{"formula": "Rb4CdBr6", "sg": "R-3c", "xc": "DFT-r2SCAN", "ρ [g/cm^3]": 3.82, "ΔE vs. competing phases [meV per atom]": -13, "cohesive energy per atom [eV/atom]": 2.86}
{"formula": "rhombohedral AlGeSe", "sg": "R-3m", "xc": "G0W0 from r2SCAN", "theoretical Eg,dir − Eg (G0W0, no excitonic effects) [eV]": 0.03}